atomic H on Si-terminated IrSi(011) (b < a < c setting) with 8.9 Cl per nm² preadsorbed, simulation cell of 1.57 nm² in the surface plane by rev-vdW-DF2 => nearest-neighbour H_ads–Ir_surf distance 1.60 Å